DFT results

r2SCAN meta-GGA gives C14 Laves phase KAu2 a K 3p orbital occupancy per atom of 6.0, a band center ε_3p − EF of occupied K states of -14.88 eV, an Au 5d orbital occupancy per atom of 9.8 and a band center ε_5d − EF of occupied Au states of -4.25 eV.

r2SCAN meta-GGA gives RbMn4S8 (R-3m) a ⟨V_Bader⟩(Rb) of 29.0 Å3, a ⟨V_Bader⟩(Mn) of 9.1 Å3 and a ⟨V_Bader⟩(S) of 26.5 Å3.

r²SCAN shifted to the HSE06 gap gives K2 O2 S1 Ti1 (C2/c, monoclinic) a photon energy at which the direct absorption coefficient reaches 1 μm⁻¹ of 4.28 eV, a calculated offset of the absorption onset above the band gap of 0.44 eV, a photon energy at which the direct absorption coefficient reaches 10 μm⁻¹ of 4.48 eV, an absorption coefficient at 589 nm from direct transitions of 0.00 per μm and an ideal solar cell efficiency for a 0.5 μm thick absorber with direct absorption only of 0.0 %.

r²SCAN+rVV10 predicts that K3Tm2SbTe6 (C2/m) (remark: 4f levels left out) has a hull distance of 1 meV/atom, a mass per unit volume of 5.40 g/cm3 and a formation energy with SOC of -1.274 eV per atom.

r²SCAN shifted to the HSE06 gap predicts that Rb3Ba2NpO6 (C2/m) has a refractive index n (λ → ∞) of 1.82, a high-frequency dielectric constant of 3.30, a real part of the complex refractive index at 589 nm of 1.85, a birefringence Δn at long wavelengths of 0.054, a refractive-index anisotropy at 589 nm of 0.061 and an Abbe no. of 30.

r²SCAN+rVV10 predicts that Td-TaIrTe4 has a plasma frequency of 0.93 eV, a Fermi-surface rms average of vF of 2.48 ×10⁵ m/s, an interconnect figure of merit ρλ of 157 ×10⁻¹⁶ Ω m², a lowest plasma frequency ωp of 0.38 eV, a plasma frequency along the direction where it is highest of 1.43 eV and a ρ0λ along the best axis of 71.2 ×10⁻¹⁶ Ω m².

r2SCAN meta-GGA gives Ga3 Ir4 Ta1 Y2 (P-4m2, tetragonal) a DOS(EF) of 0.55 per eV per atom.

r2SCAN meta-GGA predicts that Mo1 Sn1 Ti2 (P4/mmm, tetragonal) has a Mo NQCC (absolute value) of 5.12 MHz, a highest-frequency Mo NQR line of 1.54 MHz, a Vzz(Sn) of -8.53 ×10²¹ V/m² and an EFG asymmetry parameter η at the Sn site of 0.00.

r²SCAN+rVV10 gives C12H12O2S (P1, triclinic) a hole mass 4° off [1−10] of 3.3 m0 and a hole mass 5° off [110] of 35 m0.

r2SCAN meta-GGA predicts that Cu5 Pd2 Pt1 (I4/mmm, tetragonal) has a ⟨V_Bader⟩(Pd) of 15.3 Å3, a ⟨V_Bader⟩(Pt) of 17.9 Å3 and a ⟨V_Bader⟩(Cu) of 10.9 Å3.

r2SCAN meta-GGA gives Au2 Cu1 Sc1 (Pmmn, orthorhombic) a single-crystal elastic constant C44 of 42.1 GPa, a single-crystal elastic constant C55 of 32.9 GPa and a single-crystal elastic constant C66 of 36.0 GPa.

r2SCAN meta-GGA gives Cu4 Hf1 Zn4 (I4/mmm, tetragonal) a 400–700 nm absorption cross section per volume of a sphere in water in the small-particle limit of 16 μm²/μm³ and a 700–1350 nm absorption cross section per volume of a sphere in water in the small-particle limit of 3.8 μm²/μm³.

r2SCAN meta-GGA predicts that Ag2 Ga9 Mg3 (Immm, orthorhombic) has an interband ε2 at 3 eV of 17 and an interband ε2 at 5 eV of 3.1.

r²SCAN+U+rVV10 gives Cs3CoI5 (Pnma) an electron DOS mass mde of 13 m0, a NC (300 K) of 1.1e+21 cm⁻³, a separation between the lowest conduction band and the next one of the same spin of 0.00 eV, a hole effective mass mh* of 4.6 m0, a density of states effective mass of holes of 3.9 m0 and a valence band effective density of states Nv at 300 K of 2e+20 cm⁻³.

r²SCAN+rVV10 gives Bi1 La1 S1 (I4/mmm, tetragonal) a shear modulus G of 41.6 GPa, a Young's modulus (Y) of 104 GPa, a transverse contraction ratio of 0.25, a mass per unit volume of 7.57 g/cm3, a modulus of hydrostatic compression of 67.2 GPa and a Ranganathan–Ostoja-Starzewski anisotropy index of 0.58.

r²SCAN+rVV10 shifted to the HSE06 gap predicts that Br6 Cs2 Li1 Sc1 (R-3m, rhombohedral) has a photon energy at which the direct absorption coefficient reaches 1 μm⁻¹ of 4.61 eV, a calculated offset of the absorption onset above the band gap of 0.19 eV, a photon energy at which the direct absorption coefficient reaches 10 μm⁻¹ of 4.75 eV, an absorption coefficient at 589 nm from direct transitions of 0.00 per μm and an ideal solar cell efficiency for a 0.5 μm thick absorber with direct absorption only of 0.0 %.